Simulation summary

Crystal  Symmetry  Case  Functional  Remark  ΔE_f [eV]
La3FeGa3Ge2  P31m  neutral La interstitial, 27-atom cell, from the pure elements  HSE06 hybrid DFT  doubtful: it includes the strain energy of another functional's geometry  2.57
Pd5In  R32  neutral point defect v_{In}, 24-atom supercell, Pd-rich conditions  HSE06 hybrid DFT  doubtful: it includes the strain energy of another functional's geometry  1.55
Sc2Ir3Sn2  R3m  neutral point defect v_{Ir} (site 3 of 3), 28-site supercell, all Δμ = 0 relative to the elemental phases  MS2  doubtful: it includes the strain energy of another functional's geometry  1.04
Mg2Pt5Sb  Pbam  neutral Sb vacancy, 32-atom cell, from the pure elements  r2SCAN meta-GGA  -  1.62
Yb3Pt4  R-3  neutral Pt vacancy (site 2 of 3), 28-atom cell, Yb-rich  PET-OMat-S (machine-learned potential)  -  -0.47
Ca3La2  R-3m  neutral point defect v_{Ca} (next to 9 Ca and 3 La), 35-atom supercell, Ca-rich conditions  r2SCAN+rVV10  -  1.32
Zn2SeTe  P3m1  neutral point defect v_{Te} (site 3 of 4), 48-site supercell, all Δμ = 0 relative to the elemental phases  DFT-LDA  doubtful: it includes the strain energy of another functional's geometry  3.79
CdZn4SSe4  I-4m2  neutral point defect H_{i}, 30-site supercell, all Δμ = 0 relative to the elemental phases  HSE06 hybrid DFT  doubtful: it includes the strain energy of another functional's geometry  2.56
SrZn4Ge3  P4/mmm  neutral Sr vacancy, 32-atom cell, from the pure elements  r2SCAN+SOC  doubtful: it includes the strain energy of another functional's geometry  2.84
Cs3H2F  P-3m1  neutral point defect v_{F}, 24-site supercell, all Δμ = 0 relative to the elemental phases  HSE06 hybrid DFT  doubtful: it includes the strain energy of another functional's geometry  6.02
La4PtSeS2  P2/m  neutral point defect v_{S} (site 1 of 2), 32-site supercell, all Δμ = 0 relative to the elemental phases  GAM  doubtful: it includes the strain energy of another functional's geometry  3.93
PdAl3  Pnma  neutral Al vacancy (site 1 of 2), 32-atom cell, Pd-rich  SCAN+rVV10  doubtful: it includes the strain energy of another functional's geometry  0.62
TaNb5C3  R3  neutral point defect v_{Nb} (site 2 of 3), 36-site supercell, all Δμ = 0 relative to the elemental phases  HSE06 hybrid DFT  doubtful: it includes the strain energy of another functional's geometry  5.80
ScHfZr6  P-6m2  neutral point defect Hf_{Zr} (site 2 of 2), 24-site supercell, all Δμ = 0 relative to the elemental phases  HSE06 hybrid DFT  doubtful: it includes the strain energy of another functional's geometry  0.02
NbCr2Pd9  P4/mmm  neutral point defect Pd_{Nb}, 48-site supercell, all Δμ = 0 relative to the elemental phases  DFT (PBEsol)  -  1.78
La2Co2Si  R-3m  neutral point defect v_{Si}, 35-site supercell, all Δμ = 0 relative to the elemental phases  r2SCAN+SOC  doubtful: it includes the strain energy of another functional's geometry  3.80
KNa2NiO2  I4/mmm  neutral Na vacancy, 30-atom cell, from the pure elements  DFT (PBEsol)  -  1.13
Y5Ru2Au  Fmmm  neutral point defect Ar_{i}, 32-site supercell, all Δμ = 0 relative to the elemental phases  DFT (PBEsol)  -  3.64
Sc3As2Te  I4/mmm  neutral point defect v_{As}, 30-site supercell, all Δμ = 0 relative to the elemental phases  DFT-LDA  doubtful: it includes the strain energy of another functional's geometry  3.74
Ga2Al2N3P  R3m  neutral point defect v_{N} (site 3 of 3), 32-site supercell, all Δμ = 0 relative to the elemental phases  r2SCAN meta-GGA  -  4.23
CaCu7O12  Im-3  neutral point defect H_{i}, 40-site supercell, all Δμ = 0 relative to the elemental phases  r2SCAN meta-GGA  -  -1.01
Zr2TiSn2Se10  C2/m  neutral point defect v_{Se} (next to 2 Ti and 1 Zr), 30-site supercell, all Δμ = 0 relative to the elemental phases  r2SCAN+rVV10  doubtful: it includes the strain energy of another functional's geometry  2.55
GaAl3As2Sb2  P-4m2  neutral Al-on-As antisite, 32-atom cell, from the pure elements  vdW-DF-cx  doubtful: it includes the strain energy of another functional's geometry  3.04
Pb3Hf2SnO9  P3m1  neutral point defect v_{Hf} (site 2 of 2), 30-site supercell, all Δμ = 0 relative to the elemental phases  r2SCAN meta-GGA  -  16.78
K2AsHF6  P1  neutral F vacancy (site 4 of 6), 30-atom cell, from the pure elements  HSE06 hybrid DFT  -  5.40
KAgSiF6  P312  neutral point defect O_{i}, 27-site supercell, all Δμ = 0 relative to the elemental phases  BEEF-vdW  -  1.94
InAl5P4As2  Pm  neutral point defect v_{P} (site 3 of 4), 24-site supercell, all Δμ = 0 relative to the elemental phases  r2SCAN meta-GGA  -  3.23
potassium hexahydridosilicate (K2SiH6)  Fm-3m  neutral point defect F_{i}, 36-site supercell, all Δμ = 0 relative to the elemental phases  r2SCAN meta-GGA  -  -3.36
lead zirconate titanate 50/50 (Pb2ZrTiO6)  P4mm  neutral point defect Li_{i}, 30-site supercell, all Δμ = 0 relative to the elemental phases  DFT (PBEsol)  -  -0.22
Hf4ZrSe8Te2  P3m1  neutral Se vacancy (site 5 of 8), 45-atom cell, from the pure elements  rVV10  -  3.10
ZnCr2Te4  Fd-3m  neutral point defect v_{Cr}, 28-site supercell, all Δμ = 0 relative to the elemental phases  r2SCAN meta-GGA  -  2.68
Ge5Si2C  Cm  neutral point defect Ge_{Si} (site 2 of 2), 32-site supercell, all Δμ = 0 relative to the elemental phases  HSE06 hybrid DFT  doubtful: it includes the strain energy of another functional's geometry  0.08